First-principles data

* InGaZnO4 (R3m) with Ge on 11.1% of the In sites (1.4×10²¹ cm⁻³), crystal with Ga and Zn in separate layers, periodic array of neutral dopants, at the undoped r2SCAN lattice: r2SCAN meta-GGA (remark: not checked against measurements) mean linear lattice strain if the cell were freed -0.217 %, lattice strain along c if the cell were freed 0.187 %, lattice strain perpendicular to c if the cell were freed -0.419 %, linear lattice strain per dopant density -1.59 Å³, calculated change in the band gap from the dopants' lattice strain alone 0.015 eV
* In2O3 (Ia-3) with Nb on 6.25% of the In sites (1.9×10²¹ cm⁻³), periodic array of neutral dopants, site beside 6 O, at the undoped r2SCAN lattice, site symmetry 2: r2SCAN meta-GGA (remark: not checked against measurements; another form is close in energy, and other methods may prefer it) mean linear lattice strain if the cell were freed 0.224 %, linear lattice strain per dopant density 1.17 Å³, calculated change in the band gap from the dopants' lattice strain alone -0.038 eV
* F-43m SiGe host with antimony incorporated at 3.12% of the germanium lattice positions (7.3×10²⁰ cm⁻³), ordered alloy, periodic array of neutral dopants, at the undoped r2SCAN lattice: r2SCAN meta-GGA (remark: not checked against measurements) mean linear lattice strain if the cell were freed 0.206 %, linear lattice strain per dopant density 2.82 Å³, calculated change in the band gap from the dopants' lattice strain alone 0.010 eV
* 2H-phase MoSe2 (P63/mmc) with 2.08% P-for-Se substitution (dopant concentration 6.7×10²⁰ cm⁻³), bulk layered crystal, periodic array of neutral dopants, at the undoped r2SCAN+rVV10 lattice: r²SCAN+rVV10 (remark: not checked against measurements; rough, as the carriers share unlike valleys) mean linear lattice strain if the cell were freed -0.193 %, lattice strain along c if the cell were freed -0.784 %, lattice strain perpendicular to c if the cell were freed 0.102 %, linear lattice strain per dopant density -2.88 Å³, calculated change in the band gap from the dopants' lattice strain alone -0.041 eV
* GaN (P63mc) with Ge on 1.39% of the N sites (6.1×10²⁰ cm⁻³), periodic array of neutral dopants, at the undoped r2SCAN lattice: r2SCAN meta-GGA (remark: not checked against measurements) mean linear lattice strain if the cell were freed 0.365 %, lattice strain along c if the cell were freed 0.492 %, lattice strain perpendicular to c if the cell were freed 0.301 %, linear lattice strain per dopant density 5.98 Å³, calculated change in the band gap from the dopants' lattice strain alone -0.080 eV
* Zn-site-doped ZnO (P63mc, [Zr]/([Zr]+[Zn]) = 6.25%, N_Zr = 2.6×10²¹ cm⁻³), periodic array of neutral dopants, at the undoped r2SCAN lattice: r2SCAN meta-GGA (remark: not checked against measurements) mean linear lattice strain if the cell were freed 1.265 %, lattice strain along c if the cell were freed 0.426 %, lattice strain perpendicular to c if the cell were freed 1.684 %, linear lattice strain per dopant density 4.78 Å³, calculated change in the band gap from the dopants' lattice strain alone -0.041 eV
* P-4m2 Si3Ge with 7.5×10²⁰ Te atoms/cm³ occupying 6.25% of the Ge positions, ordered alloy, periodic array of neutral dopants, at the undoped r2SCAN lattice: r2SCAN meta-GGA (remark: not checked against measurements; rough, as the carriers share unlike valleys) mean linear lattice strain if the cell were freed 0.224 %, lattice strain along c if the cell were freed 0.392 %, lattice strain perpendicular to c if the cell were freed 0.140 %, linear lattice strain per dopant density 2.97 Å³, calculated change in the band gap from the dopants' lattice strain alone 0.002 eV
* ZnO (P63mc) with Lu on 6.25% of the Zn sites (2.6×10²¹ cm⁻³), periodic array of neutral dopants, at the undoped r2SCAN lattice: r2SCAN meta-GGA (remark: not checked against measurements) mean linear lattice strain if the cell were freed 0.973 %, lattice strain along c if the cell were freed 0.529 %, lattice strain perpendicular to c if the cell were freed 1.194 %, linear lattice strain per dopant density 3.68 Å³, calculated change in the band gap from the dopants' lattice strain alone -0.035 eV
* nitrogen-doped diamond (Fd-3m, 1.56% of C sites substituted, 2.8×10²¹ cm⁻³), periodic array of neutral dopants, at the undoped r2SCAN lattice, site symmetry 3m: r2SCAN meta-GGA mean linear lattice strain if the cell were freed 0.149 %, linear lattice strain per dopant density 0.54 Å³
* F-43m SiGe host with boron incorporated at 0.926% of the silicon lattice positions (2.2×10²⁰ cm⁻³), ordered alloy, periodic array of neutral dopants, at the undoped r2SCAN lattice: r2SCAN meta-GGA (remark: not checked against measurements) mean linear lattice strain if the cell were freed -0.125 %, linear lattice strain per dopant density -5.74 Å³, calculated change in the band gap from the dopants' lattice strain alone -0.006 eV
* 2H-phase WSe2 (P63/mmc) with 4.17% Ta-for-W substitution (dopant concentration 6.7×10²⁰ cm⁻³), bulk layered crystal, periodic array of neutral dopants, at the undoped r2SCAN+rVV10 lattice: r²SCAN+rVV10 (remark: not checked against measurements; rough, as the carriers share unlike valleys) mean linear lattice strain if the cell were freed -0.011 %, lattice strain along c if the cell were freed -0.596 %, lattice strain perpendicular to c if the cell were freed 0.281 %, linear lattice strain per dopant density -0.17 Å³, calculated change in the band gap from the dopants' lattice strain alone -0.031 eV
* Ga-site-doped GaN (P63mc, [Ge]/([Ge]+[Ga]) = 2.78%, N_Ge = 1.2×10²¹ cm⁻³), periodic array of neutral dopants, at the undoped r2SCAN lattice: r2SCAN meta-GGA (remark: not checked against measurements) mean linear lattice strain if the cell were freed 0.171 %, lattice strain along c if the cell were freed 0.253 %, lattice strain perpendicular to c if the cell were freed 0.129 %, linear lattice strain per dopant density 1.40 Å³, calculated change in the band gap from the dopants' lattice strain alone -0.038 eV
* Si-substituted GaN (P63mc, Ga-site dopant fraction 2.08%, dopant density 9.2×10²⁰ cm⁻³), periodic array of neutral dopants, at the undoped r2SCAN lattice: r2SCAN meta-GGA (remark: not checked against measurements) mean linear lattice strain if the cell were freed 0.000 %, lattice strain along c if the cell were freed 0.075 %, lattice strain perpendicular to c if the cell were freed -0.038 %, linear lattice strain per dopant density 0.00 Å³, calculated change in the band gap from the dopants' lattice strain alone -0.004 eV
* Ce-doped InGaZnO4 (R3m, 25% of In sites substituted, 3.1×10²¹ cm⁻³), crystal with Ga and Zn in separate layers, periodic array of neutral dopants, at the undoped r2SCAN lattice: r2SCAN meta-GGA (remark: not checked against measurements) mean linear lattice strain if the cell were freed 1.025 %, lattice strain along c if the cell were freed -0.192 %, lattice strain perpendicular to c if the cell were freed 1.634 %, linear lattice strain per dopant density 3.34 Å³, calculated change in the band gap from the dopants' lattice strain alone -0.088 eV
* InP (F-43m) with 6.25% of the In atoms replaced by Cd (1.2×10²¹ cm⁻³), periodic array of neutral dopants, at the undoped r2SCAN+rVV10 lattice: r2SCAN meta-GGA (remark: not checked against measurements) mean linear lattice strain if the cell were freed -0.061 %, linear lattice strain per dopant density -0.50 Å³, calculated change in the band gap from the dopants' lattice strain alone 0.011 eV
* heavily In-doped 4H-SiC (P6_3mc) with 2.78% substitution on the Si sublattice (1.3×10²¹ cm⁻³), periodic array of neutral dopants, site beside 4 C (hexagonal), at the undoped r2SCAN lattice, site symmetry 3m: r2SCAN meta-GGA (remark: not checked against measurements; another form is close in energy, and other methods may prefer it) mean linear lattice strain if the cell were freed 0.469 %, lattice strain along c if the cell were freed 0.596 %, lattice strain perpendicular to c if the cell were freed 0.405 %, linear lattice strain per dopant density 3.49 Å³, calculated change in the band gap from the dopants' lattice strain alone -0.009 eV
* 2H-phase MoSe2 (P63/mmc) with 4.17% Ta-for-Mo substitution (dopant concentration 6.7×10²⁰ cm⁻³), bulk layered crystal, periodic array of neutral dopants, at the undoped r2SCAN+rVV10 lattice: r²SCAN+rVV10 (remark: not checked against measurements; rough, as the carriers share unlike valleys) mean linear lattice strain if the cell were freed -0.025 %, lattice strain along c if the cell were freed -0.719 %, lattice strain perpendicular to c if the cell were freed 0.322 %, linear lattice strain per dopant density -0.37 Å³, calculated change in the band gap from the dopants' lattice strain alone -0.041 eV
* F-43m GaAs host with sulfur incorporated at 3.7% of the arsenic lattice positions (8.1×10²⁰ cm⁻³), periodic array of neutral dopants, at the undoped r2SCAN lattice: r2SCAN meta-GGA (remark: rough, as the carriers share unlike valleys) mean linear lattice strain if the cell were freed 0.116 %, linear lattice strain per dopant density 1.43 Å³
* Si-substituted R3m InGaZnO4 (Ga-site fraction 6.25%, dopant density 7.7×10²⁰ cm⁻³), crystal with Ga and Zn in separate layers, periodic array of neutral dopants, at the undoped r2SCAN lattice: r2SCAN meta-GGA (remark: not checked against measurements) mean linear lattice strain if the cell were freed -0.040 %, lattice strain along c if the cell were freed -0.123 %, lattice strain perpendicular to c if the cell were freed 0.001 %, linear lattice strain per dopant density -0.53 Å³, calculated change in the band gap from the dopants' lattice strain alone 0.007 eV
* β-Ga2O3 (space group C2/m) doped with 3.2×10²¹ cm⁻³ La (8.33% substitution on the Ga sublattice), periodic array of neutral dopants, site beside 6 O, at the undoped r2SCAN lattice: r2SCAN meta-GGA (remark: not checked against measurements) mean linear lattice strain if the cell were freed 1.850 %, lattice strain along a if the cell were freed 1.238 %, lattice strain along b if the cell were freed 2.880 %, lattice strain normal to a and b if the cell were freed 1.432 %, linear lattice strain per dopant density 5.83 Å³, calculated change in the band gap from the dopants' lattice strain alone -0.445 eV
* heavily doped Si (Fd-3m) with Sn substituting for 1.56% of the host atoms (7.7×10²⁰ cm⁻³), periodic array of neutral dopants, at the undoped r2SCAN lattice: r2SCAN meta-GGA mean linear lattice strain if the cell were freed 0.311 %, linear lattice strain per dopant density 4.01 Å³
* Ge-doped InGaZnO4 (R3m, 25% of Ga sites substituted, 3.1×10²¹ cm⁻³), crystal with Ga and Zn in separate layers, periodic array of neutral dopants, at the undoped r2SCAN lattice: r2SCAN meta-GGA (remark: not checked against measurements) mean linear lattice strain if the cell were freed 0.364 %, lattice strain along c if the cell were freed 0.052 %, lattice strain perpendicular to c if the cell were freed 0.519 %, linear lattice strain per dopant density 1.19 Å³, calculated change in the band gap from the dopants' lattice strain alone -0.034 eV
* SnO2 (tetragonal, P42/mnm) with 3.12% Ce occupancy of the Sn site (8.6×10²⁰ cm⁻³), periodic array of neutral dopants, at the undoped r2SCAN lattice: r2SCAN meta-GGA (remark: not checked against measurements) mean linear lattice strain if the cell were freed 0.308 %, lattice strain along c if the cell were freed 0.396 %, lattice strain perpendicular to c if the cell were freed 0.264 %, linear lattice strain per dopant density 3.57 Å³, calculated change in the band gap from the dopants' lattice strain alone -0.111 eV
* GaAs (F-43m) with Te on 3.12% of the As sites (6.9×10²⁰ cm⁻³), periodic array of neutral dopants, at the undoped r2SCAN lattice: r2SCAN meta-GGA (remark: rough, as the carriers share unlike valleys) mean linear lattice strain if the cell were freed 0.481 %, linear lattice strain per dopant density 7.01 Å³